r2SCAN+rVV10 predicts that O2 S6 Si1 Sn6 [Imm2] (remark: doubtful: the cell and its end members may not have kept one structure) has an energy of mixing from Sn6SiO8 and Sn6SiS8 in the F-43m structure of -15.72 meV/atom.